Simulation summary

formula & case & theory & remark & result \\
\hline
hexagonal gallium(III) nitride & Nb$_{\mathrm{Ga}}$, charge +1, 1 unpaired electron, no free-carrier scattering, 1e20 defects/cm³ & r2SCAN + T-matrix and Boltzmann transport & this method missed its lab check on dopants that give free carriers; the defect's scattering is probably a little low; leaves out scattering by the defect's spin or reorientation & mean phonon-defect scattering rate from the force-constant change alone (1 THz) 0.39 ns⁻¹; mean phonon-defect scattering rate from the force-constant change alone (1.5 THz) 2.7 ns⁻¹; mean phonon-defect scattering rate from the force-constant change alone (2 THz) 18 ns⁻¹; mean phonon-defect scattering rate from the force-constant change alone (3 THz) 90 ns⁻¹; mean phonon-defect scattering rate from the force-constant change alone (4 THz) 52 ns⁻¹; mean phonon-defect scattering rate from the force-constant change alone (6 THz) 33 ns⁻¹ \\
zinc blende GeSi & O$_{\mathrm{Ge}}$, ordered model, charge -1, 1 unpaired electron, O relaxed off the site, like an interstitial beside a vacancy, no free-carrier scattering, 1e20 defects/cm³ & r2SCAN + T-matrix and Boltzmann transport & this method missed its lab check on dopants that give free carriers; leaves out scattering by the defect's spin or reorientation; the real, disordered material conducts heat much less well & mean phonon-defect scattering rate from the force-constant change alone (0.5 THz) 0.070 ns⁻¹; mean phonon-defect scattering rate from the force-constant change alone (1 THz) 1.4 ns⁻¹; mean phonon-defect scattering rate from the force-constant change alone (1.5 THz) 13 ns⁻¹; mean phonon-defect scattering rate from the force-constant change alone (2 THz) 150 ns⁻¹; mean phonon-defect scattering rate from the force-constant change alone (3 THz) 100 ns⁻¹; mean phonon-defect scattering rate from the force-constant change alone (4 THz) 120 ns⁻¹ \\